Calculated properties

SnAu2Hf [Fm-3m, no. 225] / MACE-MPA-0 (machine-learned potential) (remark: doubtful: the cell is unstable against strain in DFT) / elastic constant C11 98.28 GPa / elastic constant C12 120.0 GPa / elastic constant C44 13.80 GPa